First-principles data

Mo3Al (Pm-3n), Ar trapped at a vacancy of Al by RPBE on rescaled r²SCAN geometries (remark: not checked against measurements) => log₁₀(N_vac/N_host) for a trapped Ar fraction of 0.5 at T = 100 °C -81.1, log₁₀(N_vac/N_host) for a trapped Ar fraction of 0.5 at T = 400 °C -45.6, log₁₀(N_vac/N_host) for a trapped Ar fraction of 0.5 at T = 800 °C -29.2